monoclinic ordered ZrI0.5Cl0.5Br2 [Pm] by rev-vdW-DF2 (remark: doubtful: it includes the strain energy of another functional's geometry) => E_f -1.64 eV per atom
ilmenite-type MnNiO3 [R-3] by GGA-PBEsol => E_f -1.41 eV per atom
orthorhombic TaRu [Pnma] by HSE (remark: doubtful: it includes the strain energy of another functional's geometry) => E_f -0.40 eV per atom
tetragonal MoTi4C5 [I4/m] by HSE (remark: doubtful: it includes the strain energy of another functional's geometry) => E_f -0.86 eV per atom